Simulation summary

r2SCAN meta-GGA gives CuPt-ordered In0.5Ga0.5P [R3m] a density of 4.459 g/cc, a mean nearest-neighbor separation of 2.409 Å, a lattice parameter a of 4.013 Å, a unit-cell parameter c of 19.74 Å and an average nearest-neighbor distance at the 4-coordinate P site of 2.463 Å.